Computed values

The (102) surface of Co2As2TeSe [P21] (no spin) was studied in r2SCAN+rVV10, where its surface energy equals 1.21 J/m².
Within r2SCAN+rVV10, the (31-1) surface plane of Zr8C2N [C2/m, No. 12] is found to have a surface energy of 2.17 J/m².
Within r²SCAN, the (100) surface plane of Ir2(SO4)3 [Ia-3d, No. 230] (remark: may be polar) is found to have a surface energy of 0.94 J/m².
The (010) surface plane of Mo6Cu3Zn2Al13 [Pmmm, No. 47] was studied in r²SCAN, where its surface energy equals 2.15 J/m².
The (10-1) surface of Sc2Hf3MoN6 [C2/m] was studied in r²SCAN, where its surface energy equals 1.55 J/m².
Within r²SCAN, the (114) surface plane of Au3Zn [I4/mmm, No. 139] is found to have a surface energy of 0.91 J/m².
The (21-31) surface plane of Ba3SnO [P63/mmc, No. 194] was studied in r2SCAN+rVV10 (remark: may be polar), where its surface energy equals 0.72 J/m².
The (20-1) surface plane of Sr9Ge2S8 [P2, No. 3] was studied in r²SCAN, where its surface energy equals 0.37 J/m².
Within r²SCAN, the (310) surface plane of Ti5C4N [I4/m, No. 87] is found to have a surface energy of 1.66 J/m².
The (10-17) surface of CaSnTe2 [R-3m] was studied in r2SCAN+rVV10, where its surface energy equals 0.42 J/m².
Within r²SCAN, the (10-2) surface plane of Hf2ZrTa2Fe2Os5Ir3Al5 [C2, No. 5] (treated as non-magnetic) is found to have a surface energy of 2.80 J/m².
Within r²SCAN, the (20-21) surface of Pd2Sn3 [P63/mmc] is found to have a surface energy of 0.83 J/m².
Within r²SCAN, the (123) surface plane of Rb2Zn2BeSe4 [Ibam, No. 72] is found to have a surface energy of 0.29 J/m².
Within r²SCAN, the (210) surface plane of SrCa2SbI3 [P4/mmm, No. 123] is found to have a surface energy of 0.35 J/m².
The (112) surface plane of CuAl2O4 [P4122, No. 91] was studied in r2SCAN+U, where its surface energy equals 1.55 J/m².
Within r2SCAN+U, the (11-2) surface plane of double perovskite Ca2FeTaO6 is found to have a surface energy of 1.36 J/m².
Within r²SCAN, the (33-2) surface of Fe8Ga [C2/m] is found to have a surface energy of 2.46 J/m².
Within r²SCAN, the (01-1) surface plane of Bi12RhTa2TcO28 [P1, No. 1] (remark: may be polar) is found to have a surface energy of 0.57 J/m².
Within r²SCAN, the (0001) surface plane of LiTlZr2S4 [R-3m, No. 166] is found to have a surface energy of 0.24 J/m².
Within r2SCAN+rVV10, the (0001) surface plane of BiAlTe2 [P-3m1, No. 164] is found to have a surface energy of 0.12 J/m².
The (10-10) surface plane of Lu3Zr2Bi3 [P63/mcm, No. 193] was studied in r2SCAN+rVV10, where its surface energy equals 1.15 J/m².
Within r2SCAN+U, the (100) surface of V2SiO4 [Fd-3m] is found to have a surface energy of 1.77 J/m².
Within r²SCAN, the (110) surface of La2B8O15 [P2/c] is found to have a surface energy of 0.89 J/m².
The (411) surface plane of Sm3Ni3Sb4 [I-43d, No. 220] (treated as non-magnetic) was studied in r²SCAN, where its surface energy equals 1.13 J/m².
The (134) surface plane of Ca2NiSi3 [Fddd, No. 70] (treated as non-magnetic) was studied in GGA-PBEsol, where its surface energy equals 1.21 J/m².
The (01-15) surface of SiNH [R3m] was studied in r2SCAN+rVV10, where its surface energy equals 1.17 J/m².
The (321) surface plane of Mg4Ir7Si6 [Im-3m, No. 229] was studied in r²SCAN, where its surface energy equals 1.79 J/m².
Within GGA-PBEsol, the (10-10) surface plane of Co2GaGe2 [P-3m1, No. 164] (treated as non-magnetic) is found to have a surface energy of 1.43 J/m².
The (221) surface plane of CuReO4 [P-43m, No. 215] was studied in r2SCAN+U+rVV10, where its surface energy equals 0.48 J/m².
The (0001) surface of TaMoTe2S2 [P-3m1] was studied in r2SCAN+rVV10, where its surface energy equals 0.19 J/m².
Within r2SCAN+rVV10, the (010) surface of Cs5Ba4Nb4O16 [Cmcm] (remark: perhaps lowered by a distortion) is found to have a surface energy of 0.21 J/m².
The (30-31) surface plane of CaPd5 [P6/mmm, No. 191] was studied in r²SCAN, where its surface energy equals 1.41 J/m².